Calculated properties

With rev-vdW-DF2, we obtain for the reaction Ir(cyclo[CCH2CH2CHCHCH2CH2CH])(Cp)* → Ir(Cp)* + cyclo[CCH2CH2CHCHCH2CH2CH]* on Ir(100) (remark: this method puts whole depositions too far uphill; an adsorbate's ring lies on the surface, and has nearly left its metal) a reaction energy at infinite separation of the adsorbed species of -0.22 eV.
Calculations on single Ga atom on freestanding 1T-ZrS2 monolayer with two S vacancies at nearest sites on opposite faces with HSE06+rVV10 on r2SCAN+rVV10 geometries (remark: the same calculation in r2SCAN+rVV10 missed its lab check; may not be converged; the empty opening is metastable) yield a transition-state energy for penetration relative to the free atom of -2.14 eV and a ΔETS for passing through the sheet (ref. adatom on pristine sheet) of 0.28 eV.
With HSE06 on r2SCAN+rVV10 geometries, we obtain for polar orthorhombic (Pca21) ZrO2 with La on 6.25% of the cation sites and compensating vacancies on 1.56% of the O sites ((001) film at +1% biaxial strain, one quasi-random Zr30La2O63 cell, uniform polarization reversal with oxygen crossing the cation planes, through Pbcm) a theoretical energy gap (at the transition state) of 4.75 eV.
Calculations on an ordered monolayer of the phosphonic acid C11H23O3P (R-PO(OH)2 → RPO3H* + ½ H2, R = undec-10-enyl) on clean Cu(100) (molecules packed at 3.94 per nm², 1 to a cell) with rev-vdW-DF2 (remark: this kind of calculation missed its lab check; such changes were mostly too negative) yield a work function change upon coating of -1.10 eV.
With DFT-r2SCAN, we obtain for an O atom (bonded to 1 In and 2 Ga; 3.14 Å from the defect) at an O vacancy holding one H (charge -1; as H on metal; the missing O was bonded to 1 In and 3 Ga; nearest metals Ga at 1.4 Å, Ga at 2.0 Å, Ga at 2.3 Å, In at 3.1 Å and Ga at 3.3 Å) in a-InGaO (In:Ga = 1:2) (remark: such values missed their lab check; a learned potential made the glass; metals trap two of the electrons, and in HSE06 such forms are almost never as stable as charge +1) a C_Q (e²qQ/h) of ¹⁷O of -3.76 MHz and a quadrupolar asymmetry of 0.85.
Calculations on the band of the wag of CH2 bonded to C and Ga (mixed with the rock of CH3 bonded to C; 2 modes per cell) at the reacting site after the step O-H* + GaEt3 → O-GaEt2* + C2H6 on HfO2(-111) (monoclinic, hydroxylated, terminal OH 2.3/nm², bridging OH 2.3/nm²) (cell covering 1.3 square nanometres) with DFT-PBEsol (remark: not checked against measurements; the product may have lower forms) yield an integrated IR absorption intensity per cell, polarised along the surface normal of 0.3 km/mol.
Calculations on a Zn atom (bonded to 4 O; 2.55 Å from the defect) at interstitial H (charge -1; as a hydroxyl; nearest metals Zn at 2.4 Å, Zn at 2.5 Å, Zn at 2.5 Å, Zn at 2.6 Å and Ga at 2.8 Å) in a-GaZnO (Ga:Zn = 1:5) with DFT-r2SCAN (remark: such values missed their lab check; a learned potential made the glass; metals trap two of the electrons, and in HSE06 such forms are almost never as stable as charge +1; includes a lasting rearrangement of the glass) yield a C_Q(⁶⁷Zn) of 29.6 MHz and a quadrupolar asymmetry of 0.52.
Calculations on As-doped wurtzite GaN (4.17% anion substitution) (no external stress, supercell composition Ga48N46As2) with DFT (LDA) (remark: not checked against measurements) yield a static dielectric constant perpendicular to c at fixed strain of 10.24 and a static dielectric constant along c at fixed strain of 11.67.
With HSE06 on r2SCAN geometries, we obtain for a Ga atom (bonded to 5 O at 1.86 to 2.21 Å) in amorphous In-Ga-Zn oxide (In:Ga:Zn = 3:2:1) (defect-free, quenched sample 3) (remark: such values missed their lab check; a learned potential made the glass) a ⁷¹Ga C_Q of 18.6 MHz.
Calculations on a tetragonal P4mm PbTiO3(001) ferroelectric capacitor with Au(001) electrodes under short-circuit boundary conditions (PbO-terminated film of 17 cation planes between fcc Au electrodes strained to fit it, abrupt single-domain) with PBEsol on r2SCAN+rVV10 geometries (remark: not checked against measurements; the electrode is strained by up to 5.7%) yield an electric field across the film thickness (negative when opposing the polarisation) of -3.1 MV/cm.
Calculations on an O atom (bonded to H and C) of gaseous ethanol (EtOH) (isolated, in vacuum) with all-electron r2SCAN ΔSCF on r2SCAN+rVV10 geometries yield an EB(O 1s) − EB(O 1s of O bonded to 2 H in gas-phase H2O) of -1.12 eV.
With DFT (LDA), we obtain for tetragonal (P42/nmc) ZrO2 with Y on 6.25% of the cation sites and Cl on 3.12% of the anion sites (stress-free, one quasi-random Zr30Y2O62Cl2 cell) (remark: not checked against measurements) a min(apc, bpc, cpc) of 5.085 angstrom, a middle pseudocubic lattice parameter of 5.104 angstrom and a longest edge of the pseudocubic cell of 5.179 angstrom.